Relaxed structures from a DFT study of the reaction O-InMe(dmp)* + H2O → O-In(OH)(dmp)* + CH4 (co-reactant's ligand exchange; following O-H* + InMe2(dmp) → O-InMe(dmp)* + CH4; the grafted In is bonded to two OH of the surface; dmp = 3-dimethylaminopropyl) on hydroxylated β-Ga2O3(010), with 5.8 terminal OH and 5.8 bridging OH per nm²

They can include metastable forms and reference structures, such as a clean host or a free molecule. Learned potentials proposed many of the starting structures, and made any amorphous part.

A slab (C6Ga48H46InNO88), relaxed in r2SCAN+rVV10 with the first 64 atoms held:
190
Lattice="11.595 0 0 -2.9132 11.8541 0 0 0 30" pbc="T T F"
H 0.086 2.013 6
H 5.877 2.017 6.003
H 3.481 5.823 6.08
H 9.279 5.826 6.08
H 0.776 6.104 6.14
H 6.575 6.106 6.142
H 3.143 9.469 6.338
H 8.938 9.467 6.337
O 2.661 6.245 6.366
O 8.458 6.245 6.366
O -0.102 5.953 6.536
O 5.697 5.956 6.538
O 2.764 10.25 6.752
O 8.56 10.249 6.751
O -0.211 1.915 6.909
O 5.583 1.913 6.912
H -0.789 7.461 7.335
H 5.008 7.463 7.335
H 4.661 0.448 7.402
H 10.461 0.448 7.402
H -1.98 11.414 7.382
H 3.818 11.414 7.382
H 4.384 3.201 7.571
H 10.173 3.206 7.567
Ga 0.117 4.928 8.009
Ga 5.914 4.929 8.009
Ga 2.827 6.977 7.999
Ga 8.624 6.977 8
O 1.466 0.061 8.066
O 7.263 0.062 8.067
O -1.32 7.886 8.054
O 4.477 7.888 8.054
O 1.3 11.826 8.139
O 7.098 11.827 8.137
O 1.547 3.789 8.156
O 7.344 3.789 8.156
O 4.306 3.982 8.153
O 10.102 3.983 8.155
O 1.374 8.075 8.207
O 7.172 8.075 8.207
Ga 1.709 9.922 8.244
Ga 7.506 9.922 8.244
Ga 1.116 1.959 8.26
Ga 6.912 1.959 8.261
Ga 2.921 4.041 9.534
Ga 8.717 4.042 9.535
Ga 4.236 1.049 9.645
Ga 10.034 1.049 9.644
O 2.686 2.036 9.598
O 8.483 2.036 9.598
O 0.06 5.902 9.586
O 5.857 5.903 9.587
O 2.857 5.961 9.554
O 8.654 5.961 9.555
Ga -0.029 7.827 9.558
Ga 5.768 7.827 9.558
O 0.17 9.835 9.603
O 5.967 9.835 9.604
Ga -1.381 10.825 9.586
Ga 4.416 10.825 9.587
O 2.834 9.941 9.747
O 8.632 9.941 9.747
O 0.026 1.931 9.768
O 5.823 1.93 9.769
O 4.154 3.97 11.042
O 9.949 3.981 11.049
O -1.293 7.885 11.039
O 4.505 7.884 11.029
O 1.541 3.841 11.132
O 7.339 3.844 11.134
Ga -0.033 4.841 11.072
Ga 5.763 4.835 11.069
Ga 2.898 7.012 11.061
Ga 8.697 7.005 11.071
O 1.331 8.02 11.142
O 7.131 8.017 11.134
O 4.27 0.051 11.194
O 10.073 0.052 11.189
Ga 1.329 1.865 11.218
Ga 7.123 1.863 11.224
Ga 1.551 9.997 11.218
Ga 7.344 9.998 11.214
O -1.402 11.813 11.158
O 4.395 11.81 11.166
Ga 5.681 7.821 12.546
Ga 2.988 4.032 12.552
Ga 8.779 4.046 12.56
O 0.045 5.912 12.57
O 2.802 5.945 12.559
O 5.851 5.902 12.566
O 8.614 5.961 12.589
Ga -0.131 7.831 12.568
O 5.888 9.805 12.645
Ga 4.355 1.047 12.75
Ga 10.146 1.066 12.734
O 0.17 1.922 12.741
O 5.966 1.916 12.75
O 2.781 2.053 12.667
O 8.571 2.067 12.663
O 0.091 9.803 12.661
O 8.506 9.944 12.748
O 2.697 9.963 12.748
Ga -1.476 10.813 12.715
Ga 4.319 10.818 12.739
O 4.289 4.027 14.001
O 10.084 4.017 14.004
O -1.422 7.85 14.023
O 4.37 7.824 13.963
Ga 0.074 4.905 14.09
Ga 5.874 4.92 14.103
Ga 2.786 6.937 14.095
Ga 8.588 6.958 14.133
O 7.036 7.942 14.144
O 1.622 3.912 14.156
O 7.424 3.925 14.179
O 1.243 7.939 14.172
Ga 7.247 9.959 14.236
O 4.282 0.026 14.301
O 10.069 0.036 14.252
Ga 1.397 1.901 14.255
Ga 7.211 1.899 14.262
Ga 1.468 9.948 14.269
O -1.424 11.832 14.266
O 4.361 11.838 14.287
Ga 3.184 4.008 15.501
Ga 8.997 4.002 15.515
Ga -0.315 7.849 15.536
Ga 5.442 7.883 15.486
O 5.818 2.006 15.644
O 2.768 2.18 15.625
O 8.583 2.175 15.63
O 2.82 5.881 15.637
O 0.084 5.954 15.624
O 5.876 5.991 15.64
O 0.055 9.688 15.604
O 5.864 9.697 15.573
O 0.019 1.968 15.654
O 8.636 5.895 15.679
O 2.838 9.867 15.656
Ga 10.001 1.023 15.824
Ga 4.218 1.069 15.814
O 8.55 9.913 15.761
Ga -1.388 10.799 15.805
Ga 4.43 10.846 15.873
H -0.056 2.761 16.217
H 5.724 2.821 16.174
H 2.963 9.05 16.184
H -0.378 5.463 16.346
H 5.396 5.501 16.35
H 3.317 6.437 16.318
H 9.172 6.408 16.356
H 8.011 10.378 16.454
O 4.117 7.751 16.8
O 4.501 4.09 16.86
O 10.315 4.056 16.877
O -1.396 7.538 17.021
O 7.301 11.827 17.278
H -1.829 8.328 17.357
O -1.187 11.547 17.438
O 4.331 0.384 17.494
O 4.63 11.607 17.45
H 6.372 11.664 17.586
H 0.937 0.179 17.704
H 4.275 3.776 17.739
H 4.492 7.844 17.737
H 3.436 0.076 17.762
H 10.001 3.987 17.782
H 6.79 3.011 18.14
H 6.823 9.039 18.186
H 7.051 7.279 18.325
In 6.14 0.435 18.811
C 6.7 8.176 18.844
H 2.875 9.068 18.791
C 6.544 2.551 19.099
N 5.287 8.025 19.18
H 5.129 10.084 19.189
H 5.459 5.963 19.48
H 5.707 3.084 19.555
H 7.328 8.323 19.736
H 7.406 2.659 19.761
C 3.234 9.314 19.797
C 4.755 9.251 19.791
C 5.075 6.841 20.003
H 4.01 6.697 20.183
C 2.723 10.692 20.215
H 1.632 10.682 20.289
H 2.83 8.545 20.468
H 5.148 9.371 20.816
H 5.588 6.92 20.974
H 3.097 10.954 21.209

A slab (C6Ga48H46InNO88), relaxed in r2SCAN+rVV10 with the first 64 atoms held:
190
Lattice="11.595 0 0 -2.9132 11.8541 0 0 0 30" pbc="T T F"
H 0.086 2.013 6
H 5.876 2.017 6.003
H 3.481 5.823 6.08
H 9.279 5.826 6.08
H 0.776 6.104 6.14
H 6.575 6.106 6.142
H 3.143 9.469 6.338
H 8.938 9.467 6.337
O 2.661 6.245 6.366
O 8.458 6.245 6.366
O -0.102 5.953 6.536
O 5.697 5.956 6.538
O 2.764 10.25 6.752
O 8.56 10.249 6.75
O -0.211 1.915 6.909
O 5.583 1.913 6.912
H -0.789 7.461 7.334
H 5.008 7.463 7.335
H 4.661 0.448 7.402
H 10.461 0.448 7.402
H -1.98 11.414 7.382
H 3.818 11.414 7.382
H 4.384 3.201 7.571
H 10.173 3.206 7.567
Ga 0.117 4.928 8.009
Ga 5.914 4.929 8.009
Ga 2.827 6.977 7.999
Ga 8.624 6.977 8
O 1.466 0.061 8.066
O 7.262 0.062 8.067
O -1.32 7.886 8.054
O 4.476 7.888 8.054
O 1.3 11.826 8.138
O 7.098 11.827 8.137
O 1.547 3.789 8.156
O 7.344 3.789 8.156
O 4.306 3.982 8.152
O 10.102 3.982 8.155
O 1.374 8.075 8.206
O 7.172 8.075 8.206
Ga 1.709 9.922 8.244
Ga 7.506 9.922 8.244
Ga 1.116 1.959 8.26
Ga 6.912 1.959 8.261
Ga 2.921 4.041 9.534
Ga 8.717 4.042 9.535
Ga 4.236 1.048 9.644
Ga 10.034 1.049 9.644
O 2.686 2.036 9.598
O 8.483 2.036 9.598
O 0.06 5.902 9.586
O 5.857 5.903 9.587
O 2.857 5.961 9.554
O 8.654 5.961 9.554
Ga -0.03 7.827 9.558
Ga 5.768 7.827 9.558
O 0.17 9.834 9.603
O 5.967 9.835 9.604
Ga -1.381 10.825 9.586
Ga 4.416 10.825 9.586
O 2.834 9.941 9.747
O 8.632 9.941 9.747
O 0.026 1.931 9.768
O 5.823 1.93 9.769
O 4.153 3.975 11.045
O 9.951 3.979 11.049
O -1.292 7.879 11.042
O 4.51 7.877 11.034
O 1.544 3.846 11.134
O 7.342 3.843 11.139
Ga -0.031 4.842 11.07
Ga 5.764 4.834 11.067
Ga 2.899 7.006 11.071
Ga 8.702 6.999 11.077
O 1.331 8.011 11.136
O 7.135 8.013 11.139
O 10.072 0.049 11.187
O 4.274 0.05 11.192
Ga 1.332 1.868 11.216
Ga 7.121 1.868 11.219
Ga 1.541 9.99 11.232
Ga 7.352 9.993 11.213
O -1.405 11.817 11.155
O 4.402 11.821 11.152
Ga 2.989 4.046 12.557
Ga 8.789 4.045 12.561
O 0.032 5.908 12.569
O 5.866 5.894 12.566
O 2.813 5.96 12.588
O 8.616 5.957 12.601
Ga -0.121 7.839 12.574
Ga 5.684 7.812 12.551
O 0.093 9.798 12.646
O 5.891 9.802 12.648
Ga 4.351 1.039 12.747
Ga 10.152 1.064 12.725
O 0.17 1.929 12.738
O 5.959 1.923 12.746
O 2.782 2.056 12.666
O 8.574 2.066 12.671
O 8.507 9.947 12.747
O 2.706 9.951 12.743
Ga -1.463 10.803 12.706
Ga 4.317 10.811 12.701
O 4.302 4.013 14.004
O 10.085 3.995 14.016
O 4.405 7.811 13.981
O -1.416 7.852 14.033
Ga 0.073 4.902 14.085
Ga 5.88 4.919 14.102
Ga 2.799 6.972 14.131
Ga 8.598 6.966 14.141
O 10.076 0.031 14.248
Ga 1.41 1.906 14.242
Ga 7.204 1.898 14.241
O 1.629 3.92 14.153
O 7.426 3.907 14.197
O 1.227 7.924 14.158
O 7.042 7.946 14.157
Ga 7.233 9.951 14.226
O 4.38 11.843 14.242
O 4.286 0.026 14.299
O -1.43 11.834 14.258
Ga 1.567 9.931 14.363
Ga 3.192 4.02 15.498
Ga 8.99 3.993 15.519
Ga -0.285 7.847 15.534
Ga 5.465 7.872 15.519
O 0.026 1.972 15.648
O 2.768 2.191 15.617
O 0.101 5.94 15.624
O 5.912 5.977 15.636
O 0.055 9.69 15.617
O 5.862 9.71 15.617
O 5.845 1.977 15.697
O 8.561 2.144 15.677
O 2.855 5.892 15.667
O 8.657 5.891 15.681
O 2.839 9.715 15.69
O 8.551 9.868 15.728
Ga 4.306 10.722 15.735
Ga 10.021 1.024 15.798
Ga 4.216 1.075 15.8
Ga -1.395 10.776 15.771
H -0.048 2.758 16.22
H 5.686 2.821 16.175
H -0.366 5.456 16.344
H 3.41 6.425 16.336
H 5.446 5.488 16.353
H 9.2 6.396 16.357
H 8.02 10.273 16.449
O 4.545 4.04 16.842
O 10.304 4.031 16.885
O 4.298 7.597 16.946
H 3.65 8.323 16.91
H 7.379 0.854 16.991
O -1.348 7.522 17.035
O 10.255 0.028 17.297
O 4.411 11.778 17.268
H -1.794 8.308 17.363
O -1.321 11.511 17.433
O 4.135 0.402 17.491
H 0.753 0.089 17.646
H 6.473 11.634 17.646
H 3.195 0.138 17.657
H 4.277 3.855 17.746
H 9.989 4.017 17.792
H 2.05 9.371 18.072
H 6.623 2.388 18.728
In 2.77 11.712 18.952
H 3.43 9.025 19.114
C 2.491 9.575 19.054
H -0.205 10.217 19.425
H 2.183 0.561 19.571
C 6.345 1.803 19.608
H 1.075 8.203 19.964
H 5.542 2.328 20.129
C 1.528 9.179 20.171
H 7.21 1.75 20.269
C 0.382 10.171 20.347
C 2.679 0.648 20.537
H 3.074 1.659 20.646
N 0.859 11.539 20.616
H 2.064 9.061 21.118
H -0.292 9.846 21.156
H 1.934 0.478 21.33
C 1.512 11.638 21.919
H 2.396 11 21.954
H 4.742 0.813 22.087
H 0.835 11.339 22.732

A slab (C6Ga48H48InNO89), relaxed in r2SCAN+rVV10 with the first 64 atoms held:
193
Lattice="11.595 0 0 -2.9132 11.8541 0 0 0 30" pbc="T T F"
H 0.086 2.013 6
H 5.876 2.017 6.003
H 3.481 5.823 6.08
H 9.279 5.826 6.08
H 0.776 6.104 6.14
H 6.575 6.106 6.142
H 3.143 9.469 6.338
H 8.938 9.467 6.337
O 2.661 6.245 6.366
O 8.458 6.245 6.366
O -0.102 5.953 6.536
O 5.697 5.956 6.538
O 2.764 10.25 6.752
O 8.56 10.249 6.75
O -0.211 1.915 6.909
O 5.583 1.913 6.912
H -0.789 7.461 7.334
H 5.008 7.463 7.335
H 4.661 0.448 7.402
H 10.461 0.448 7.402
H -1.98 11.414 7.382
H 3.818 11.414 7.382
H 4.384 3.201 7.571
H 10.173 3.206 7.567
Ga 0.117 4.928 8.009
Ga 5.914 4.929 8.009
Ga 2.827 6.977 7.999
Ga 8.624 6.977 8
O 1.466 0.061 8.066
O 7.262 0.062 8.067
O -1.32 7.886 8.054
O 4.476 7.888 8.054
O 1.3 11.826 8.138
O 7.098 11.827 8.137
O 1.547 3.789 8.156
O 7.344 3.789 8.156
O 4.306 3.982 8.152
O 10.102 3.982 8.155
O 1.374 8.075 8.206
O 7.172 8.075 8.206
Ga 1.709 9.922 8.244
Ga 7.506 9.922 8.244
Ga 1.116 1.959 8.26
Ga 6.912 1.959 8.261
Ga 2.921 4.041 9.534
Ga 8.717 4.042 9.535
Ga 4.236 1.048 9.644
Ga 10.034 1.049 9.644
O 2.686 2.036 9.598
O 8.483 2.036 9.598
O 0.06 5.902 9.586
O 5.857 5.903 9.587
O 2.857 5.961 9.554
O 8.654 5.961 9.554
Ga -0.03 7.827 9.558
Ga 5.768 7.827 9.558
O 0.17 9.834 9.603
O 5.967 9.835 9.604
Ga -1.381 10.825 9.586
Ga 4.416 10.825 9.586
O 2.834 9.941 9.747
O 8.632 9.941 9.747
O 0.026 1.931 9.768
O 5.823 1.93 9.769
O 9.951 3.979 11.049
O -1.293 7.879 11.042
O 4.511 7.876 11.033
O 1.545 3.849 11.137
O 7.34 3.845 11.138
O 4.146 3.978 11.059
Ga -0.028 4.839 11.068
Ga 5.758 4.834 11.07
Ga 2.9 7.005 11.07
Ga 8.702 6.998 11.074
O 1.329 8.009 11.135
O 7.135 8.01 11.136
O 4.275 0.049 11.19
O 10.072 0.051 11.187
Ga 1.334 1.875 11.218
Ga 7.118 1.869 11.219
Ga 1.54 9.989 11.229
Ga 7.353 9.993 11.211
O -1.404 11.82 11.155
O 4.4 11.822 11.152
Ga 5.691 7.809 12.547
Ga 8.784 4.046 12.554
Ga 2.991 4.051 12.592
O 0.028 5.908 12.568
O 5.857 5.887 12.575
O 2.812 5.969 12.589
O 8.612 5.957 12.599
Ga -0.12 7.838 12.57
O 0.093 9.796 12.646
O 5.899 9.804 12.639
Ga 4.346 1.043 12.742
Ga 10.151 1.069 12.723
O 0.167 1.935 12.741
O 5.953 1.93 12.745
O 2.778 2.056 12.661
O 8.571 2.071 12.673
O 2.711 9.932 12.734
O 8.515 9.941 12.741
Ga -1.461 10.807 12.705
Ga 4.318 10.801 12.694
O 10.071 4.01 14.024
O -1.405 7.833 14.04
O 4.419 7.84 13.976
O 4.258 4.023 14.06
Ga 0.07 4.902 14.079
Ga 5.841 4.911 14.116
Ga 2.82 6.99 14.122
Ga 8.596 6.969 14.135
O 7.049 7.954 14.146
O 10.083 0.027 14.242
Ga 1.419 1.912 14.24
Ga 7.194 1.888 14.242
O 1.616 3.921 14.164
O 7.404 3.904 14.205
O 1.225 7.916 14.164
Ga 7.239 9.951 14.214
O 4.382 11.835 14.232
O 4.295 0.008 14.277
O -1.445 11.836 14.258
Ga 1.573 9.927 14.353
Ga 8.935 3.991 15.499
Ga -0.266 7.854 15.531
Ga 5.481 7.88 15.517
O 2.793 2.146 15.581
Ga 3.148 4.024 15.618
O 5.929 5.997 15.628
O 0.06 9.698 15.615
O 5.878 9.719 15.613
O 0.016 2.002 15.676
O 5.859 1.951 15.704
O 8.565 2.133 15.668
O 0.104 5.904 15.673
O 8.656 5.899 15.677
O 2.896 5.952 15.658
O 2.843 9.709 15.682
O 8.561 9.852 15.717
Ga 4.312 10.715 15.725
Ga 4.231 1.048 15.785
Ga 10.023 1.006 15.793
Ga -1.394 10.779 15.77
H -0.25 2.858 16.071
H 5.671 2.804 16.171
H -0.54 5.499 16.299
H 5.471 5.486 16.34
H 3.444 6.488 16.327
H 9.177 6.402 16.365
H 8.024 10.229 16.444
O 4.657 4.025 16.81
O 10.259 4.041 16.872
H 3.691 8.35 16.938
H 7.358 0.841 16.99
H 1.171 4.798 16.968
O -1.315 7.519 17.039
O 4.342 7.628 16.971
H 1.319 3.255 17.225
O 1.797 4.096 17.226
O 10.259 0.035 17.308
O 4.418 11.764 17.264
H -1.738 8.31 17.387
O -1.347 11.516 17.433
O 4.144 0.371 17.479
H 6.476 11.625 17.644
H 0.698 0.024 17.66
H 3.206 0.123 17.656
H 4.408 3.961 17.736
H 9.955 3.863 17.766
H 2.035 9.353 18.062
H 6.422 2.41 18.703
In 2.774 11.684 18.948
H 3.393 8.987 19.127
C 2.463 9.551 19.051
H -0.224 10.249 19.388
H 2.202 0.599 19.544
C 6.399 1.764 19.585
H 1.008 8.206 19.937
H 7.409 1.707 19.993
C 1.478 9.172 20.153
H 5.746 2.222 20.328
C 0.349 10.186 20.318
C 2.692 0.675 20.513
H 3.108 1.678 20.625
N 0.851 11.543 20.601
H 1.999 9.04 21.107
H -0.343 9.871 21.116
H 1.938 0.521 21.3
C 1.488 11.619 21.913
H 2.363 10.97 21.953
H 4.728 0.788 22.098
H 0.795 11.319 22.714

A slab (C6Ga48H48InNO89), relaxed in r2SCAN+rVV10 with the first 64 atoms held:
193
Lattice="11.595 0 0 -2.9132 11.8541 0 0 0 30" pbc="T T F"
H 0.086 2.013 6
H 5.876 2.017 6.003
H 3.481 5.823 6.08
H 9.279 5.826 6.08
H 0.776 6.104 6.14
H 6.575 6.106 6.142
H 3.143 9.469 6.338
H 8.938 9.467 6.337
O 2.661 6.245 6.366
O 8.458 6.245 6.366
O -0.102 5.953 6.536
O 5.697 5.956 6.538
O 2.764 10.25 6.752
O 8.56 10.249 6.75
O -0.211 1.915 6.909
O 5.583 1.913 6.912
H -0.789 7.461 7.334
H 5.008 7.463 7.335
H 4.661 0.448 7.402
H 10.461 0.448 7.402
H -1.98 11.414 7.382
H 3.818 11.414 7.382
H 4.384 3.201 7.571
H 10.173 3.206 7.567
Ga 0.117 4.928 8.009
Ga 5.914 4.929 8.009
Ga 2.827 6.977 7.999
Ga 8.624 6.977 8
O 1.466 0.061 8.066
O 7.262 0.062 8.067
O -1.32 7.886 8.054
O 4.476 7.888 8.054
O 1.3 11.826 8.138
O 7.098 11.827 8.137
O 1.547 3.789 8.156
O 7.344 3.789 8.156
O 4.306 3.982 8.152
O 10.102 3.982 8.155
O 1.374 8.075 8.206
O 7.172 8.075 8.206
Ga 1.709 9.922 8.244
Ga 7.506 9.922 8.244
Ga 1.116 1.959 8.26
Ga 6.912 1.959 8.261
Ga 2.921 4.041 9.534
Ga 8.717 4.042 9.535
Ga 4.236 1.048 9.644
Ga 10.034 1.049 9.644
O 2.686 2.036 9.598
O 8.483 2.036 9.598
O 0.06 5.902 9.586
O 5.857 5.903 9.587
O 2.857 5.961 9.554
O 8.654 5.961 9.554
Ga -0.03 7.827 9.558
Ga 5.768 7.827 9.558
O 0.17 9.834 9.603
O 5.967 9.835 9.604
Ga -1.381 10.825 9.586
Ga 4.416 10.825 9.586
O 2.834 9.941 9.747
O 8.632 9.941 9.747
O 0.026 1.931 9.768
O 5.823 1.93 9.769
O -1.288 7.872 11.047
O 4.514 7.88 11.033
O 7.34 3.849 11.141
O 1.545 3.851 11.135
O 4.148 3.98 11.06
O 9.949 3.985 11.054
Ga -0.029 4.847 11.079
Ga 5.759 4.839 11.076
Ga 2.904 7.009 11.064
Ga 8.702 6.999 11.072
O 1.331 8.004 11.137
O 7.133 8.01 11.135
O -1.405 11.822 11.15
O 4.275 0.047 11.189
O 10.073 0.052 11.186
Ga 1.334 1.879 11.209
Ga 7.118 1.873 11.22
Ga 1.541 9.986 11.232
Ga 7.349 9.993 11.208
O 4.398 11.823 11.151
Ga 5.692 7.811 12.55
Ga 2.992 4.059 12.591
Ga 8.781 4.055 12.566
O 0.028 5.893 12.597
O 5.849 5.885 12.588
O 2.818 5.973 12.581
O 8.609 5.966 12.598
Ga -0.114 7.825 12.578
O 0.099 9.786 12.639
O 5.898 9.815 12.637
Ga 4.353 1.044 12.737
Ga 10.147 1.075 12.715
O 0.162 1.948 12.735
O 5.957 1.933 12.747
O 2.781 2.056 12.653
O 8.568 2.073 12.668
O 2.71 9.934 12.74
O 8.513 9.937 12.734
Ga -1.456 10.788 12.685
Ga 4.315 10.808 12.697
O 10.046 3.994 14.037
O -1.395 7.845 14.044
O 4.414 7.857 13.973
O 4.248 4.016 14.072
Ga 0.047 4.866 14.11
Ga 5.832 4.904 14.13
Ga 2.821 6.994 14.109
Ga 8.597 6.997 14.123
O 7.037 7.966 14.138
O 10.101 0.046 14.243
Ga 1.436 1.9 14.198
Ga 7.212 1.898 14.243
O 1.624 3.925 14.156
O 7.396 3.904 14.224
O 1.226 7.914 14.184
Ga 7.233 9.964 14.206
O -1.423 11.824 14.224
O 4.391 11.844 14.234
O 4.303 0.015 14.276
Ga 1.576 9.931 14.363
Ga 8.929 4.013 15.546
Ga -0.265 7.847 15.543
Ga 5.477 7.893 15.514
O 2.773 2.136 15.583
Ga 3.103 4.014 15.612
O 8.622 5.941 15.647
O 2.901 5.958 15.641
O 5.902 6.002 15.638
O 0.064 9.707 15.616
O 5.885 9.732 15.618
O 0.071 2.036 15.671
O 5.864 1.963 15.704
O 8.594 2.133 15.665
O 0.059 5.857 15.711
O 2.85 9.736 15.693
O 8.567 9.85 15.698
Ga 4.324 10.737 15.735
Ga -1.393 10.783 15.744
Ga 10.067 1.045 15.784
Ga 4.235 1.061 15.775
H 5.668 2.829 16.136
H -0.623 5.441 16.322
H 3.448 6.502 16.306
H 5.458 5.521 16.371
H 9.11 6.409 16.37
H 8.023 10.197 16.431
H 0.633 1.942 16.455
O 4.582 4.021 16.842
H 1.111 4.94 16.762
H 3.667 8.371 16.899
H 7.396 0.858 17.008
O 4.317 7.649 16.956
O 9.963 4.311 17.057
O -1.279 7.564 17.066
O 1.637 4.215 17.187
O 10.299 0.091 17.317
O 4.434 11.78 17.278
H 10.421 3.537 17.393
H -1.652 8.374 17.422
O -1.398 11.63 17.36
O 4.143 0.402 17.478
H 3.209 0.164 17.662
H 4.426 3.684 17.729
H 6.516 11.698 17.665
H -2.311 11.76 17.665
H 2.081 4.649 17.925
H 2.032 9.389 18.022
H 6.512 2.41 18.734
In 2.772 11.7 18.95
C 2.432 9.57 19.026
H 3.353 8.994 19.122
H -0.257 10.302 19.303
H 2.189 0.667 19.494
C 6.366 1.779 19.615
H 0.926 8.236 19.844
H 7.317 1.721 20.145
C 1.408 9.189 20.093
C 0.292 10.218 20.246
H 5.635 2.259 20.268
C 2.66 0.71 20.475
H 3.087 1.704 20.623
N 0.806 11.562 20.563
H -0.425 9.9 21.021
H 1.898 9.03 21.058
H 1.887 0.547 21.242
H 2.282 10.94 21.932
C 1.421 11.607 21.886
H 4.678 0.767 22.091
H 0.709 11.31 22.671

A slab (C6Ga48H48InNO89), relaxed in r2SCAN+rVV10 with the first 64 atoms held:
193
Lattice="11.595 0 0 -2.9132 11.8541 0 0 0 30" pbc="T T F"
H 0.086 2.013 6
H 5.876 2.017 6.003
H 3.481 5.823 6.08
H 9.279 5.826 6.08
H 0.776 6.104 6.14
H 6.575 6.106 6.142
H 3.143 9.469 6.338
H 8.938 9.467 6.337
O 2.661 6.245 6.366
O 8.458 6.245 6.366
O -0.102 5.953 6.536
O 5.697 5.956 6.538
O 2.764 10.25 6.752
O 8.56 10.249 6.75
O -0.211 1.915 6.909
O 5.583 1.913 6.912
H -0.789 7.461 7.334
H 5.008 7.463 7.335
H 4.661 0.448 7.402
H 10.461 0.448 7.402
H -1.98 11.414 7.382
H 3.818 11.414 7.382
H 4.384 3.201 7.571
H 10.173 3.206 7.567
Ga 0.117 4.928 8.009
Ga 5.914 4.929 8.009
Ga 2.827 6.977 7.999
Ga 8.624 6.977 8
O 1.466 0.061 8.066
O 7.262 0.062 8.067
O -1.32 7.886 8.054
O 4.476 7.888 8.054
O 1.3 11.826 8.138
O 7.098 11.827 8.137
O 1.547 3.789 8.156
O 7.344 3.789 8.156
O 4.306 3.982 8.152
O 10.102 3.982 8.155
O 1.374 8.075 8.206
O 7.172 8.075 8.206
Ga 1.709 9.922 8.244
Ga 7.506 9.922 8.244
Ga 1.116 1.959 8.26
Ga 6.912 1.959 8.261
Ga 2.921 4.041 9.534
Ga 8.717 4.042 9.535
Ga 4.236 1.048 9.644
Ga 10.034 1.049 9.644
O 2.686 2.036 9.598
O 8.483 2.036 9.598
O 0.06 5.902 9.586
O 5.857 5.903 9.587
O 2.857 5.961 9.554
O 8.654 5.961 9.554
Ga -0.03 7.827 9.558
Ga 5.768 7.827 9.558
O 0.17 9.834 9.603
O 5.967 9.835 9.604
Ga -1.381 10.825 9.586
Ga 4.416 10.825 9.586
O 2.834 9.941 9.747
O 8.632 9.941 9.747
O 0.026 1.931 9.768
O 5.823 1.93 9.769
O 4.153 3.979 11.046
O 9.95 3.979 11.047
O -1.291 7.881 11.043
O 4.509 7.876 11.034
O 1.544 3.848 11.136
O 7.342 3.842 11.137
Ga -0.033 4.843 11.072
Ga 5.766 4.835 11.067
Ga 2.897 7.004 11.073
Ga 8.703 6.999 11.077
O 1.331 8.011 11.136
O 7.135 8.012 11.14
O 10.075 0.046 11.185
O 4.272 0.052 11.194
Ga 1.333 1.872 11.218
Ga 7.12 1.868 11.218
Ga 1.542 9.991 11.229
Ga 7.353 9.989 11.215
O -1.406 11.819 11.152
O 4.404 11.821 11.15
Ga 5.683 7.811 12.55
Ga 2.992 4.049 12.559
Ga 8.79 4.044 12.562
O 0.034 5.908 12.572
O 5.868 5.895 12.567
O 2.812 5.963 12.595
O 8.619 5.957 12.599
Ga -0.12 7.837 12.575
Ga 10.154 1.063 12.72
O 0.168 1.932 12.742
O 5.959 1.92 12.747
O 2.782 2.06 12.667
O 8.576 2.061 12.664
O 0.096 9.802 12.651
O 5.893 9.797 12.65
O 2.707 9.95 12.738
Ga -1.464 10.801 12.696
Ga 4.32 10.809 12.697
Ga 4.349 1.039 12.751
O 8.509 9.942 12.75
O 4.302 4.013 14.005
O 10.095 3.989 14.001
O 4.412 7.808 13.984
O -1.42 7.857 14.031
Ga 0.073 4.912 14.095
Ga 5.886 4.911 14.1
Ga 2.798 6.982 14.137
Ga 8.603 6.952 14.147
O 10.081 0.02 14.238
Ga 1.407 1.91 14.245
Ga 7.214 1.902 14.236
O 1.623 3.916 14.168
O 7.435 3.906 14.186
O 1.22 7.925 14.153
O 7.054 7.947 14.172
Ga 7.241 9.944 14.235
O -1.432 11.841 14.236
O 4.38 11.84 14.238
O 4.289 0.027 14.307
Ga 1.555 9.927 14.351
Ga 3.191 4.021 15.5
Ga 9.021 3.985 15.527
Ga -0.301 7.85 15.54
Ga 5.477 7.864 15.521
O 2.779 2.186 15.617
O 0.1 5.954 15.632
O 5.921 5.969 15.634
O 0.05 9.691 15.63
O 5.863 9.709 15.618
O 0.046 1.936 15.712
O 5.866 1.985 15.698
O 8.571 2.142 15.659
O 2.857 5.895 15.668
O 8.671 5.873 15.68
O 2.833 9.684 15.666
Ga 4.291 10.7 15.711
Ga 10.016 1.007 15.781
Ga 4.238 1.081 15.808
O 8.561 9.91 15.765
Ga -1.378 10.804 15.757
H -0.15 2.801 16.152
H 5.708 2.826 16.18
H 3.417 6.42 16.337
H -0.332 5.455 16.366
H 5.453 5.482 16.351
H 9.205 6.379 16.364
H 8.035 10.319 16.487
O 4.542 4.039 16.844
O 10.367 4.016 16.835
H 3.666 8.31 16.924
H 7.288 0.816 16.997
O -1.388 7.54 17.023
O 4.318 7.588 16.953
O 10.108 0.033 17.321
H 1.15 0.684 17.255
H -1.893 8.315 17.289
O -1.261 11.715 17.33
O 4.37 11.735 17.262
O 4.195 0.427 17.509
H 6.292 11.573 17.51
H 3.245 0.159 17.636
H 10.176 3.556 17.677
H 4.264 3.886 17.751
H 1.948 9.301 17.956
H 10.066 1.407 18.513
H 6.804 2.17 18.959
O 9.977 2.273 18.967
C 2.35 9.443 18.965
In 2.743 11.566 18.974
H 3.254 8.841 19.051
H -0.32 10.246 19.271
H 9.101 2.252 19.366
H 2.169 0.59 19.544
H 0.807 8.129 19.742
C 6.501 1.528 19.791
C 1.315 9.059 20.021
C 0.231 10.116 20.208
H 7.372 1.31 20.412
H 5.78 2.076 20.398
C 2.667 0.614 20.511
N 0.788 11.436 20.56
H 3.124 1.595 20.658
H 1.801 8.855 20.98
H -0.492 9.8 20.976
H 1.911 0.461 21.295
H 2.25 10.732 21.908
C 1.406 11.421 21.885
H 4.687 0.566 22.122
H 0.686 11.117 22.659
